{"compound": "Li₃TaS₄", "space_group": "P4̄3m", "method": "r²SCAN", "E_form [eV per atom]": -1.4}